MgSO₄·H₂O (space group C2/c, monoclinic)
functional: derived from HSE06, and from the study of self-trapping (r2SCAN+rVV10, with the carrier's self-interaction removed), with any spin-orbit correction
calculated bandgap with any SOC correction, minus the depth of the hole polaron level: 5.42 eV

Sr₁₆BiSc₇W₈O₄₈ (space group P1̄, triclinic)
functional: r2SCAN+U
B0: 158 GPa

CoSi26C27 (space group F-43m)
functional: DFT (r2SCAN)
largest local moment: 2.61 μ_B
magnetisation μ0M: 0.10 T

tristrontium aluminate (space group I4/mmm, tetragonal)
functional: r2SCAN+rVV10
CBM effective mass: 0.72 m_e

Bi₃ScS₆ (space group R3̄, rhombohedral), (112̄0)-oriented surface
functional: band alignment in G0W0 (on r2SCAN's bands)
G0W0 ionization potential: 6.18 eV
depth of the G0W0 quasiparticle conduction band edge below the vacuum level: 3.77 eV
G0W0 hole injection barrier from silicon at the most stable surface: 0.24 eV
G0W0 min(CBO, VBO) vs. Si: 0.24 eV
G₀W₀ quasiparticle conduction-band discontinuity at the lowest-energy face with respect to Si: 0.85 eV

Sr₂ZnAsN (space group P2₁/m, monoclinic)
functional: DFT (r2SCAN)
shear modulus μ: 35 GPa
modulus of elasticity in tension: 88 GPa

SmRh₄Sn₆ (space group I4̄2m, tetragonal)
functional: DFT (r2SCAN)
remark: 4f moments left out
net magnetic moment μ: 0.00 μB/atom

Sr₂Ca₂MnFe₃O₁₂ (space group Pm, monoclinic), neutral oxygen vacancy defect
functional: r2SCAN+U
vacancy-induced change in total magnetic moment: 1.99 μ_B

Zr₅Al₃N (space group P6₃/mcm, hexagonal), (101̄2)-oriented surface
functional: DFT-PBEsol
surface energy: 1.98 J m-2

Zn₃SeS₂ (space group Imm2, orthorhombic), (100)-oriented surface
functional: DFT (r2SCAN)
ionization potential: 6.19 eV

Co15Sn(CO3)16 (space group R-3), gap: HSE06, wavelength: 589, thickness: 500
functional: an independent-particle absorption spectrum (r2SCAN+U, shifted to HSE06's gap)
calculated blueshift of the optical absorption onset from the electronic band gap: 0.13 eV
real refractive index (589 nm): 1.87
Δn at 589 nm: 0.238

Li₆Mn₉O₂₀ (space group P1̄, triclinic)
functional: r2SCAN+U
B0: 125 GPa

Zn7Pt(O2)8 (space group R-3)
functional: DFT (r2SCAN)
B0: 163 GPa

YSnGe (space group Cmcm, orthorhombic), (021)-oriented surface
functional: DFT (r2SCAN)
surface energy: 0.90 J m-2

ZrTi₂Co (space group Cmcm, orthorhombic)
functional: DFT (r2SCAN)
net magnetic moment μ: 0.00 μB/atom

TiPtGa (space group P6₃/mmc, hexagonal)
functional: DFT (r2SCAN)
net magnetic moment μ: 0.00 μB/atom

Ti5Ir (space group Cmmm), (021) surface
functional: DFT (r2SCAN)
work function φ: 3.51 eV

Ba2Mg6Sn3 (space group P-62m)
functional: DFT (r2SCAN)
D_calc: 3.94 g/cm3
formation energy with respect to competing phases: 28 meV atom⁻¹
cohesive energy per atom: 2.62 eV per atom
electronic DOS g(EF): 0.34 per eV per atom

Ag₂ZnSnSe₃S (space group Cm, monoclinic)
functional: hybrid DFT (HSE06)
calculated bandgap: 0.78 eV

LaMgGeSi (space group I4₁/amd, tetragonal), compare: mixture
functional: RPBE
volume V from the Hammer–Hansen–Nørskov functional (RPBE): 22.80 Å³/atom
formation energy computed using the RPBE functional: -0.602 eV per atom

La27MnIr17 (space group P1)
functional: DFT (r2SCAN)
remark: the magnetic order is undecided
largest local moment: 3.85 μ_B
magnetisation μ0M: 0.02 T
magnitude of the spin polarisation of the Fermi-level density of states: 11 %
energy by which FM order is favored over the best competing order: 3 meV per magnetic atom

Zn₂SeS (space group P4̄m2, tetragonal), (112)-oriented surface
functional: RPBE
DFT-RPBE adsorption energy E_ads of H: 1.65 eV

GdBiO₃ (space group R3̄, rhombohedral)
functional: DFT (r2SCAN)
shear modulus μ: 36 GPa
modulus of elasticity in tension: 94 GPa

MgInGaO₄ (space group Imma, orthorhombic)
functional: hybrid DFT (HSE06)
atomic volume: 11.3 Å³/atom